Computed values

Calculations on the (010) surface of SnGeO4 in Cmmm (6.6 Å film) with r2SCAN+rVV10 (remark: doubtful: it includes the strain energy of another functional's geometry) yield a γ_surf of 1.40 J m-2.
Calculations on the (010) NbRu3Al2 surface in No. 65 (6.4 Å thick layer) with DFT (PBE) (remark: doubtful: it includes the strain energy of another functional's geometry) yield a γ_surf of 2.16 J m-2.
Calculations on W6MoN7 in No. 187 with PET-MAD-S 1.6 (machine-learned potential) yield an incompressibility of 338 GPa.
Calculations on GaAlPSb in R3m with DFT (r2SCAN) (remark: doubtful) yield a DOS near E_F (about ±0.4 eV) of 0.031 states/eV per atom.